{"formula": "diamond cubic elemental silicon", "sg": "Fd-3m", "case": "W interstitial defect, charge +1, spin 1/2, about C3v symmetry, nucleus: Si with 4 Si at 2.34 to 2.35 Å, 4.84 Å from the atom with the most spin", "xc": "DFT-HSE06", "remark": "sensitive to the k-mesh; rough, as it's sensitive to the k-mesh; the isotropic part lacks core polarization", "weakest principal silicon-29 hyperfine coupling [MHz]": -37.9, "intermediate-magnitude principal value of the ²⁹Si hyperfine tensor [MHz]": -37.9, "silicon-29 hyperfine interaction along the principal axis of strongest coupling [MHz]": -63.6}